DFT results

Compound  Space group  Case  expt.  Method  Result
ramsdellite TiO2  -  non-spin-polarized  TiO2 (TiO2-R (ramsdellite), Pnma): density = 3.87 g/cm³  r2SCAN+U  density 3.87 g/cm³
KAlSiS4  P4/nbm  -  -  r2SCAN meta-GGA  formation energy -1.26 eV per atom